Task: estimate the PET-OMat-S (machine-learned potential) result for monoclinic Sc3As2S [C2/c, No. 15].
Answer: elastic-constant Debye temperature TD 432.4 K

Q: What does PBEsol give for monoclinic Ti4TaRu [C2/m, No. 12]?
A: The elastic-constant Debye temperature TD is 368.1 K.

Task: estimate the PBEsol result for tetragonal BaMgBiF [P4/nmm, No. 129].
Answer: elastic-constant Debye temperature TD 217.0 K

Q: What does r²SCAN give for orthorhombic WRhAl2 [Cmmm, No. 65]?
A: The elastic-constant Debye temperature TD is 389.9 K.

Q: What does r²SCAN give for orthorhombic CuAl2PSe2 [F222, No. 22]?
A: The elastic-constant Debye temperature TD is 362.5 K.

Task: estimate the PBEsol result for GaNbO4 [I41md].
Answer: elastic-constant Debye temperature TD 581.0 K

Q: What does PBEsol give for hexagonal Al3AsSb2 [P63mc, No. 186]?
A: The elastic-constant Debye temperature TD is 301.6 K.

Task: estimate the SevenNet-0 (machine-learned potential) result for trigonal Mg5CdSSe5 [P31m, No. 157].
Answer: elastic-constant Debye temperature TD 245.9 K

Task: estimate the HSE06 result for cubic Ca4Po3Te [Pm-3m, No. 221].
Answer: elastic-constant Debye temperature TD 207.2 K

Task: estimate the MACE-MPA-0 (machine-learned potential) result for triclinic Hf2Zr2SO5 [P1, No. 1].
Answer: elastic-constant Debye temperature TD 358.8 K

Q: What does PBEsol give for WMoGe2 [P-6m2]?
A: The elastic-constant Debye temperature TD is 400.4 K.

Q: What does HSE06 give for cubic CsKPdH6 [F-43m, No. 216]?
A: The elastic-constant Debye temperature TD is 169.0 K.

Task: estimate the PET-OMAD-S (machine-learned potential) result for monoclinic YScTa2Ir4P4 [Pm, No. 6].
Answer: elastic-constant Debye temperature TD 277.6 K

Task: estimate the GFN1-xTB (tight binding) result for monoclinic InAl2P3 [Cc, No. 9].
Answer: elastic-constant Debye temperature TD 374.8 K

Q: What does PBEsol give for monoclinic TaPt3Ni [C2/c, No. 15]?
A: The elastic-constant Debye temperature TD is 322.6 K.

Task: estimate the PBEsol result for Ac2Cu2O5 [C2/m].
Answer: elastic-constant Debye temperature TD 332.4 K

Task: estimate the PBEsol result for monoclinic Pd7Au5 [C2/m, No. 12].
Answer: elastic-constant Debye temperature TD 229.4 K

Q: What does PBEsol give for orthorhombic Mg4La2PtAg [Amm2, No. 38]?
A: The elastic-constant Debye temperature TD is 246.2 K.

Q: What does MACE-MPA-0 (machine-learned potential) give for V3WB8 [P6/mmm]?
A: The elastic-constant Debye temperature TD is 933.8 K.

Task: estimate the MACE-MPA-0 (machine-learned potential) result for orthorhombic CrMn3Ni2 [Amm2, No. 38].
Answer: elastic-constant Debye temperature TD 324.1 K

Q: What does PBEsol give for cubic ZrSc3Co8Al4 [Pm-3m, No. 221]?
A: The elastic-constant Debye temperature TD is 476.8 K.

Task: estimate the LDA result for tetragonal SrAg2Te2 [I4/mmm, No. 139].
Answer: elastic-constant Debye temperature TD 182.8 K

Q: What does PET-OMAD-S (machine-learned potential) give for monoclinic Sn6Se3S2 [C2/m, No. 12]?
A: The elastic-constant Debye temperature TD is 170.4 K.

Task: estimate the PBEsol result for monoclinic Ca2LaInS4 [P2/m, No. 10].
Answer: elastic-constant Debye temperature TD 290.4 K

Q: What does r²SCAN give for monoclinic Na2LaSbTe3S [Pm, No. 6]?
A: The elastic-constant Debye temperature TD is 187.3 K.

Q: What does EAM (force field) give for monoclinic Co5Ni4Cu2Ag [Cm, No. 8]?
A: The elastic-constant Debye temperature TD is 360.3 K.

Task: estimate the r²SCAN result for TiTaNi2AlSi3 [Pmm2].
Answer: elastic-constant Debye temperature TD 496.0 K

Q: What does r²SCAN give for monoclinic Ba4AgAuO4F2 [C2/m, No. 12]?
A: The elastic-constant Debye temperature TD is 172.0 K.

Task: estimate the r²SCAN result for orthorhombic NbPtGe [Pnma, No. 62].
Answer: elastic-constant Debye temperature TD 291.0 K

Task: estimate the PBEsol result for monoclinic Hf2PtGa2 [C2/m, No. 12].
Answer: elastic-constant Debye temperature TD 273.7 K

Task: estimate the PBEsol result for tetragonal Cs2NiCl5 [I4mm, No. 107].
Answer: elastic-constant Debye temperature TD 140.7 K

Task: estimate the PET-OMat-S (machine-learned potential) result for monoclinic ordered Ga0.6Al0.4P0.4Sb0.6 [Cm, No. 8].
Answer: elastic-constant Debye temperature TD 310.8 K